## dimerized silicon (100)-(2×1) with one Si–H bond per dimer atom, reaction Si-H* + SiH3(NMe2) → Si-SiH3* + HNMe2 (ligand exchange on a hydrogen-ended surface), 1.18 nm² cell
HSE06-D3(BJ)//r²SCAN+rVV10 results
remark: not checked against measurements
activation barrier (from the adsorbed state): 0.83 eV
transition-state energy (relative to the separated reactants): 0.34 eV
reverse barrier (from the adsorbed products): 0.72 eV
overall barrier (largest rise from any state to a later one, desorption included): 0.83 eV

## bare (001) surface of monoclinic HfO₂, etch step CH2F2(g) → CH2F (on 1 Hf and 1 O) + F (on 2 Hf), with the surface's Hf-O parted (CH2F2 breaking its C-F bond), 1.06 nm² cell
r²SCAN+rVV10 results
remark: not checked against measurements; the surface is metastable, as it has a lower form
activation barrier (from the adsorbed state): 1.04 eV
transition-state energy (relative to the separated reactants): 0.21 eV
reverse barrier: 3.73 eV

## H-terminated diamond(100)-(2×1) with one H per dimer atom, etch step (*C)2(*CH)CH → the surface without it + CH2(g) (CH2 leaving, with its neighbour's H), 1.01 nm² cell
RPBE//r²SCAN+rVV10 results
remark: r2SCAN+rVV10 missed its lab check on barriers; a spin crossing wasn't calculated; for the first to leave a perfect terrace; its electronic state is in doubt; no saddle was found; other bonds change too
activation barrier: 9.73 eV

## bare Au(111) facet, reaction H2O → OH* + H* (dissociative adsorption), 1.16 nm² cell
rev-vdW-DF2//r²SCAN+rVV10 results
remark: r2SCAN+rVV10 missed its lab check on barriers
activation barrier (from the adsorbed state): 1.79 eV
transition-state energy (relative to the separated reactants): 1.57 eV
reverse barrier: 0.14 eV
overall barrier (largest rise from any state to a later one): 1.79 eV